DFT results

## cubic copper (Fm-3m), Ir_Cu-N_i pair, supercell, N$_{sites}$ = 108
r²SCAN results
Ir–N interatomic distance (most energetically favourable geometry identified): 4.07 Å